{"compound": "Pca2₁ Hf0.5Zr0.5O2 with 6.25% Ce on the cation sites", "system": "(111) film with εxx = εyy = -3% in the film plane, one quasirandom Hf15Zr15Ce2O64 supercell, monodomain, index 1 for the long axis, index 3 for the polarization direction relative to fluorite", "method": "PBEsol", "remark": "not checked against measurements", "elastic constant C44 [GPa]": 82, "elastic constant C55 [GPa]": 89, "elastic constant C66 [GPa]": 127}
{"compound": "Si0.5Ge0.5(100)-(2×1), with one H on each dimer atom", "system": "etch step (*Ge)(*GeH)(*Si)SiH + HCl(g) → (*GeH)(*Si)SiHCl + *GeH (HCl breaking the Si-Ge back bond), at the Si that starts bonded to H at 1.49, Si at 2.36, Ge at 2.40 and Ge at 2.45 Å, whose 2.40 Å bond breaks, 1.22 nm² cell", "method": "transition-state theory on HSE06-D3(BJ)//r2SCAN+rVV10 with a ωB97M-V cluster correction", "remark": "r2SCAN+rVV10 missed its lab check on barriers; a lower path may exist; one random arrangement of the alloy", "log10(r/s⁻¹) for barrier crossing per vacant site from the gas at 1 Torr and 25 °C": -19.4, "log10(r/s⁻¹) for barrier crossing per vacant site from the gas at 1 Torr and 250 °C": -9.7, "log10(r/s⁻¹) for barrier crossing per vacant site from the gas at 1 Torr and 600 °C": -4.4, "log₁₀[k(25 °C)/s⁻¹] for reaction from the adsorbed complex": -13.5, "log₁₀[k(250 °C)/s⁻¹] for reaction from the adsorbed complex": -2.6}
{"compound": "HfCl4 + C6H5OH → Hf(OC6H5)Cl3 + HCl transition state (gas phase)", "system": "singlet path; second reactant: a molecular model of a phenolic hydroxyl; surface modeled: an oxidised carbon mask, or a resist", "method": "ωB97X-D3(BJ)", "H···Cl separation in the nascent bond [Å]": 1.43, "Mayer's bond order for the nascent hydrogen-chlorine bond": 0.68}
{"compound": "inward N diffusion at Ru(10-10)", "system": "N coverage 1.4 atoms/nm², from the most stable surface site to the most stable subsurface site up to 2.15 Å deep", "method": "r2SCAN+rVV10 + harmonic transition-state theory on rescaled rev-vdW-DF2 geometries and vibrations", "rate constant at 200 °C expressed as log₁₀(k/s⁻¹)": -4.7, "rate constant at 300 °C expressed as log₁₀(k/s⁻¹)": -1.6, "rate constant at 400 °C expressed as log₁₀(k/s⁻¹)": 0.6}
{"compound": "hydroxylated monoclinic HfO2(-111) with terminal and bridging OH densities of 2.3 and 2.3 nm⁻² respectively", "system": "band of the bend of OH bonded to two Hf (mixed with the W-O stretch of O bonded to W; the highest in wavenumber of 4 such; one mode per cell) at the reacting site after the step O-H* + WF6 → O-WF5* + HF, cell covering 1.3 square nanometres", "method": "PBEsol", "remark": "such values missed their lab check in r2SCAN+rVV10; the product may have lower forms", "harmonic frequency [cm⁻¹]": 1079}
{"compound": "NH3 + Si(NH2)3(N(SiH3)2) → Si(NH2)4 + SiH3(NHSiH3) (in water)", "system": "1 molar in pure water, molecules treated as undissociated, explicit solvent omitted", "method": "LC-ωPBE-D3(BJ)/SMD//B3LYP-D4", "remark": "checked against only a few measurements", "Gibbs free energy change for the reaction at 25 °C [kJ/mol]": 15.4}
{"compound": "Cu(111) at a terrace loading of 1.1 I/nm²", "system": "etch step *CuI + *I → CuI2(g) (the Cu is an adatom, and takes I from the terrace), simulation cell with a 0.88 nm² cross-section parallel to the surface", "method": "r2SCAN+rVV10", "Cu-I separation at the saddle point (bond formed in the reaction) [Å]": 3.45, "Cu–I separation at the saddle point (shortest of 3 bonds broken in the reaction) [Å]": 2.68, "Cu–I separation at the saddle point (longest of 3 bonds broken in the reaction) [Å]": 2.70, "minimum possible magnitude of the TS imaginary frequency [cm⁻¹]": 42}
{"compound": "the gas-phase dissociative ionization e⁻ + CF3CH=CHCF3 → CF3CHCHCF2⁺ + F + 2 e⁻", "system": "parent molecule: (E)-1,1,1,4,4,4-hexafluoro-2-butene", "method": "B2GP-PLYP-D3(BJ)//ωB97X-D3(BJ)", "remark": "this method's mean absolute error is over its lab check's limit", "thermochemical onset at 0 K [eV]": 12.94}
{"compound": "amorphous multicomponent oxide with In, Ga and Zn cations in a mole ratio of 3:2:1", "system": "O atom (neighbours Ga at 1.86 Å (which has 3 O), Zn at 1.98 Å (4 O), In at 2.21 Å (6 O), In at 2.23 Å (6 O); 3.27 Å from the defect) at an O vacancy (charge +1; the missing O was bonded to 3 In and 1 Ga; nearest metals Ga at 1.8 Å, In at 2.3 Å, In at 2.6 Å, In at 2.7 Å and In at 3.7 Å)", "method": "LAK on r2SCAN geometries", "remark": "a learned potential made the glass; this form is never the stable one in HSE06", "Ns↑ − Ns↓ in the atom's PAW sphere [electrons]": 0.004, "np↑ − np↓ within the atomic PAW sphere [electrons]": 0.038}
{"compound": "vanadium on W's site beside C on S's site in free-standing monolayer 2H-WS2", "method": "rev-vdW-DF2", "remark": "such values missed their lab check", "trap level Et − Ev (0/+1) [eV]": -0.25, "trap depth Ec − Et (0/+1) [eV]": 2.11, "(+1/0) transition level referenced to vacuum [eV]": -6.18, "trap level Et − Ev (−1/0) [eV]": 0.65, "trap depth Ec − Et (−1/0) [eV]": 1.21, "(0/-1) transition level referenced to vacuum [eV]": -5.28}
{"compound": "amorphous Si3N4 with 4.3 NH2 and 4.3 NH per nm²", "system": "reaction C2H2N3* + H* → triazole at a full inhibitor layer of 1,2,4-triazole (bound by triazole + NH2* → C2H2N3* + NH3; 3.4 per nm²), 1.16 nm² cell", "method": "HSE06-D3(BJ)//r2SCAN+rVV10", "remark": "r2SCAN+rVV10 missed its lab check on layers' densities and losses; its edge-sharing tetrahedra may be unusually reactive; one patch of a glass that a learned potential made; the slab has a lower form", "energy change of reaction, with the products still adsorbed [eV]": 1.74, "ΔE_rxn to the separated products [eV]": 3.88, "reaction energy for desorption of the gaseous product [eV]": 2.13}
{"compound": "diamond cubic elemental silicon", "space_group": "Fd-3m, no. 227", "system": "Ru interstitial, charge 0, spin 1, about Td symmetry, nucleus: Si with 4 Si at 2.35 to 2.39 Å and 1 Ru at 2.74 Å, 2.74 Å from the atom with the most spin, mean of 6 alike", "method": "HSE06", "∫(ρ↑ − ρ↓) dV over the atom's Voronoi cell [electrons]": 0.005, "Np↑ − Np↓ in the atom's PAW sphere [electrons]": -0.009, "d-orbital spin population in the atom's PAW sphere [electrons]": 0.007}